Simulation summary

sodium lithium molybdenum fluoride (NaLiMoF6) [C2/c] | r2SCAN+U | calculated band gap: 2.06 eV
strontium manganese nitride (Sr4MnN4) [Pnma] | DFT (r2SCAN) | energy above the convex hull: 46 meV per atom | crystal binding energy relative to isolated atoms: 4.10 eV/atom | theoretical density: 4.38 g cm⁻³